Calculated properties

Experimentally, Nb (Im-3m) has a mean surface energy of 2.1 J/m² (high temperature, printed temperature unit doubtful). At the ADP (force field) level, the (111) surface of Nb in Im-3m (3.8 Å film) shows a surface energy σ of 1.99 J/m².

According to rev-vdW-DF2, the (110) surface of zinc-blende BP in F-43m (16.0 Å film) (remark: doubtful: it includes the strain energy of another functional's geometry) has a surface energy σ of 2.23 J/m².

According to PET-OMat-S (machine-learned potential), the (010) face of AuCuSn₂ in Imm2 (15.7 Å thin film) has a surface energy σ of 0.87 J/m².

According to LAK, the (001) face of rock salt SrO (15.6 Å thin film) (remark: doubtful: it includes the strain energy of another functional's geometry) has a surface energy σ of 0.64 J/m².

According to revPBE, the (001) face of CrB-type CaSi (11.7 Å thin film) (remark: doubtful: it includes the strain energy of another functional's geometry) has a surface energy σ of 0.64 J/m².

According to PET-MAD-S 1.6 (machine-learned potential), the (110) face of Li₄NH in I4₁/a (5.1 Å thin film) has a surface energy σ of 0.90 J/m².

Experiment gives Si3N4 (phase not stated) a mean surface energy of 1.8 J/m² (clean powder surface). According to PET-OMAD-S (machine-learned potential), the (0001) face of beta-Si₃N₄ in P6₃/m (7.3 Å thin film) has a surface energy σ of 2.83 J/m².

At the PBEsol level, the (110) face of Heusler MnNi₂Sn (8.4 Å thin film) shows a surface energy σ of 1.48 J/m².

At the r2SCAN level, the (010) face of TaAsP in C2/m (10.0 Å thin film) shows a surface energy σ of 1.87 J/m².

According to PBEsol+D3, the (010) surface of Al2Se3 in Cc (13.4 Å film) (remark: doubtful: it includes the strain energy of another functional's geometry) has a surface energy σ of 0.59 J/m².

Measurements on Fe (bcc, Im-3m) find a mean surface energy of 2.1 J/m². According to PBEsol, the (111) face of bcc Fe in Im-3m (6.5 Å thin film) (remark: doubtful: it includes the strain energy of another functional's geometry) has a surface energy σ of 3.14 J/m².

According to SevenNet-0 (machine-learned potential), the (0001) face of Sr₃CrN₃ in P6₃/m (10.5 Å thin film) has a surface energy σ of 0.33 J/m².

According to PBE, the (010) face of Li₂AgCl₃ in Immm (7.9 Å thin film) (remark: doubtful: it includes the strain energy of another functional's geometry) has a surface energy σ of 0.16 J/m².

Experiment gives Cu (Fm-3m) a mean surface energy of 1.65 J/m². At the RPBE level, the (111) face of Cu (6.2 Å thin film) shows a surface energy σ of 1.47 J/m².

According to MACE-MPA-0 (machine-learned potential), the (001) face of rock salt ZrN in Fm-3m (13.8 Å thin film) has a surface energy σ of 1.40 J/m².

According to PBEsol, the (11-20) face of In₄AlP₃Sb₂ in R3m (6.4 Å thin film) has a surface energy σ of 0.60 J/m².

At the LAK level, the (100) face of Ag₃PS₄ in Pmn2₁ (11.3 Å thin film) (remark: doubtful: it includes the strain energy of another functional's geometry) shows a surface energy σ of 0.33 J/m².

At the PBEsol level, the (11-20) face of ScZnAlO₄ in R3m (4.9 Å thin film) shows a surface energy σ of 0.80 J/m².

According to PBEsol, the (100) surface of YNi2B2C in I4/mmm (7.0 Å film) has a surface energy σ of 2.46 J/m².

At the PBEsol level, the (110) face of thorite (ThSiO₄) (10.1 Å thin film) shows a surface energy σ of 1.16 J/m².

At the PBE level, the (001) face of scheelite-type YVO₄ (11.3 Å thin film) shows a surface energy σ of 0.61 J/m².

According to PW91, the (100) face of Zr₆CN₅ in C2/m (4.8 Å thin film) (remark: doubtful: it includes the strain energy of another functional's geometry) has a surface energy σ of 2.71 J/m².

At the PBEsol level, the (110) face of L10 FePt in P4/mmm (5.7 Å thin film) shows a surface energy σ of 2.54 J/m².

According to MACE-MPA-0 (machine-learned potential), the (11-20) face of CuPt-ordered InGaSb₂ (6.6 Å thin film) has a surface energy σ of 0.39 J/m².

At the SevenNet-0 (machine-learned potential) level, the (100) face of HfTiCSi in Pmn2₁ (9.1 Å thin film) shows a surface energy σ of 2.10 J/m².

According to PBE, the (001) face of C54-TiSi₂ (4.3 Å thin film) has a surface energy σ of 1.80 J/m².

At the PBEsol level, the (11-20) face of CoAl in P-6m2 (8.1 Å thin film) shows a surface energy σ of 2.21 J/m².

According to PBE, the (100) face of WCrSi₄ in Cmmm (4.5 Å thin film) (remark: doubtful) has a surface energy σ of 2.04 J/m².

At the PBE+D3(BJ) level, the (11-20) face of CdHgTe₂ in R3m (4.6 Å thin film) shows a surface energy σ of 0.36 J/m².

In the lab, Ni (Fm-3m) shows a mean surface energy of 2.28 J/m² (solid-vapor surface). According to MEAM (force field), the (110) face of Ni (13.5 Å thin film) has a surface energy σ of 2.18 J/m².

At the SCAN level, the (001) surface of rutile-type CaBr2 in P42/mnm (11.0 Å film) (remark: doubtful: it includes the strain energy of another functional's geometry) shows a surface energy σ of 0.39 J/m².

At the PBE level, the (11-20) face of HfTaSi₂ in R-3m (7.3 Å thin film) (remark: doubtful: it includes the strain energy of another functional's geometry) shows a surface energy σ of 1.79 J/m².